[B3LYP-D4/C-PCM with no outer waters] aqueous [Ni(C2O4)2(H2O)2]²⁻, octahedral, triplet, ligand bound by 4 carboxyl O; ligand, in any protonation state: oxalate: shortest bond length from Ni to the ligand's carboxyl O = 2.040 Å, longest bond length from Ni to the ligand's carboxyl O = 2.059 Å, bond length from Ni to water = 2.143 Å
[r²SCAN] RhSi in Pnma, free-standing [001] NW (diameter 0.62 nm), 14 atoms per unit cell, composition Rh7Si7, T = 300 K, transport along the wire axis (remark: not checked against measurements): ballistic conductance (Fermi level shifted by -0.2 eV) = 0.771 G₀, ballistic conductance (Fermi level shifted by -0.1 eV) = 1.01 G₀, ballistic conductance (Fermi level shifted by +0.1 eV) = 1.34 G₀, ballistic conductance (Fermi level shifted by +0.2 eV) = 1.16 G₀
[transition-state theory on r²SCAN+rVV10] Cu adatom on Cu(110), ε_biax = +1.5% (remark: not checked against measurements): rate per path of hopping in the easiest direction (25 °C) = 2.5e+07 s⁻¹, rate per path of hopping in the easiest direction (100 °C) = 2.5e+08 s⁻¹, rate per path of hopping in the easiest direction (250 °C) = 3.4e+09 s⁻¹, rate per path of hopping in the easiest direction (400 °C) = 1.5e+10 s⁻¹
[HSE] polar o-phase HfO2 with Ce on 12.5% of cation sites, the dopants occupying neighbouring cation planes one after another, perpendicular to the Pca2_1 c axis, mechanically free, Hf28Ce4O64 cell, monodomain, long axis as 1, polarization as 3, sign of P taken from the fluorite reference (remark: not checked against measurements): elastic constant C44 = 93 GPa, elastic constant C55 = 78 GPa, elastic constant C66 = 120 GPa